First-principles data

* Ba2BiI [No. 166]: SevenNet-l3i5 (machine-learned potential) (remark: doubtful: it relaxed to a cell whose proportions differ from the given one's by over 8%) bulk modulus B_0 20 GPa
* Li2TeCl6 [No. 162]: rVV10 bulk modulus B_0 18 GPa
* Pd3Zn2Al2 [No. 166]: MACE-MPA-0 (machine-learned potential) bulk modulus B_0 107 GPa
* Sc3RuGa2AlZn2 [Amm2]: PBEsol bulk modulus B_0 100 GPa